First-principles data

formula & symmetry & case & functional & remark & result \\
\hline
rhombohedral Hf2Zr2NbN5 & R-3m & - & vdW-DF2 & - & mean density of states in a window of roughly ±0.2 eV centred on E_F 0.370 states/eV per atom \\
monoclinic AuGaSSe & Cm & (001) plane strained biaxially by -1% & PBE+D3(BJ) & doubtful & mean density of states in a window of roughly ±0.2 eV centred on E_F 0.213 states/eV per atom \\
Ti3NbN4 & I4/mmm & +1% biaxial strain in the (110) plane, other dimensions held & GGA-PBEsol & - & mean density of states in a window of roughly ±0.2 eV centred on E_F 0.452 states/eV per atom \\
Si5C3Ge2 & I-4m2 & +1.6% biaxial strain in the (001) plane, other dimensions held & GGA-PBEsol & - & mean density of states in a window of roughly ±0.2 eV centred on E_F 0.203 states/eV per atom; mean biaxial stress (tension positive) 4.309 GPa \\